DFT results

compound  system  functional  remark  result
atomic H adsorbed on fluorinated monoclinic HfO2(-111), with 18.3 F per nm²  coverage 0.76 per nm²  r2SCAN+rVV10  not checked against measurements; the surface is metastable, as it has a lower form; a bond of the surface opens  adsorbate binding energy E_b (more negative = stronger binding) -0.66 eV; adsorption energy referenced to half a gas-phase H2 molecule 1.68 eV
imidazole adsorbed on amorphous SiO2 with 4.1 Si-CH3 per nm²  coverage 0.69 per nm², intact  HSE06-D3//r2SCAN+rVV10  not checked against measurements; one small patch, and a learned potential made the glass  adsorbate binding energy E_b (more negative = stronger binding) -0.78 eV
Hf(NEt2)4 adsorbed on Si(100)-(2×1), with one H on each dimer atom  coverage 0.42 per nm², intact  HSE06-D3//r2SCAN+rVV10  not checked against measurements  adsorbate binding energy E_b (more negative = stronger binding) -0.98 eV
Hf(NMe2)4 adsorbed on bare Si0.5Ge0.5(100), with buckled dimers (p(2×2))  coverage 0.82 per nm², intact  ωB97M-V//r2SCAN+rVV10  the same calculation in r2SCAN+rVV10 missed its lab check; one random arrangement of the alloy; a bond of the surface opens  adsorbate binding energy E_b (more negative = stronger binding) -4.52 eV
EtOH adsorbed on bare β-Si3N4(0001)  coverage 0.67 per nm², intact  rev-vdW-DF2//r2SCAN+rVV10  not checked against measurements; the surface is metastable, as it has a lower form; at best metastable, as a reacted form is lower in r2SCAN+rVV10  adsorbate binding energy E_b (more negative = stronger binding) -0.39 eV
atomic F adsorbed on Ru(0001) precovered with 7.9 SiF per nm²  1.02 nm² cell  r2SCAN+rVV10//rev-vdW-DF2  the same calculation in rev-vdW-DF2 missed its lab check on clean surfaces; the layer has a lower arrangement that the search missed; the search may have missed a lower arrangement of the layer  adsorption energy ΔE_ads (exothermic negative) -3.91 eV; change in adsorption energy relative to the clean surface (positive = weaker binding) 0.31 eV
MoCl4 on the (110) surface of molybdenum precovered with 5.3 hydrogen atoms per nm²  1.12 nm² cell  rev-vdW-DF2  this method missed its lab check on clean surfaces; it may split as it lands  adsorption energy ΔE_ads (exothermic negative) -5.72 eV
atomic O adsorbed on hydroxylated α-Al2O3(0001), with 5.1 terminal OH and 5.1 bridging OH per nm²  coverage 0.73 per nm²  HSE06-D3//r2SCAN+rVV10  not checked against measurements; a bond of the surface opens  adsorbate binding energy E_b (more negative = stronger binding) -1.63 eV; adsorption energy referenced to half a gas-phase O2 molecule 1.08 eV